{"compound": "lone F adatom on free-standing phosphorene-like (puckered) monolayer GeSe", "method": "rev-vdW-DF2", "most stable charge with Fermi level in mid gap [e]": -1}
{"compound": "amorphous In-Zn mixed oxide with a molar In-to-Zn ratio of 1:1", "system": "In atom (bonded to 4 O; 3.00 Å from the defect) at an O vacancy holding two H (charge +2; as one H on metal and a hydroxyl; the missing O was bonded to 2 In and 2 Zn; nearest metals Zn at 1.9 Å, In at 2.1 Å, Zn at 2.6 Å, In at 3.0 Å and In at 3.6 Å)", "method": "r2SCAN", "remark": "such values missed their lab check, which had only other elements; a learned potential made the glass", "quadrupole coupling C_Q of ¹¹⁵In [MHz]": -327, "field-gradient asymmetry η": 0.79}
{"compound": "lone Mo adatom at a square-microfaceted A step on Zr(0001)", "method": "PBEsol", "distance to the nearest Zr atom (at the step's foot) [Å]": 2.56, "magnitude of its Hirshfeld spin moment (at the step's foot) [μB]": 0.00}
{"compound": "HCOOH adsorbed on a bare In0.5Ga0.5As(110) slab", "system": "coverage 0.69 per nm², intact", "method": "r2SCAN+rVV10", "remark": "this method missed its lab check; the alloy is an ordered stand-in", "adsorption energy (negative if bound) [eV]": -0.91}